First-principles data

Compound  Symmetry  System  Functional  Remark  Result
Na2ZnHfO4  C2/m  -  DFT (PBE)  -  calculated band gap 2.97 eV
CsPt2Se3  R-3m, rhombohedral  -  DFT (r2SCAN)  -  mean electron mass 0.41 electron masses
ordered WTe1.5S0.5  -  sheet, in-plane strain: +3%, biaxial  DFT (LDA)  doubtful  ionization potential 5.25 eV
LiCu2  P-3m1, trigonal  with the lattice vectors of LiAg2  PBE+D3(BJ)  -  density of states within about 0.2 eV of the Fermi level 0.334 states/eV per atom; mean Fermi velocity 9.062 10⁵ m/s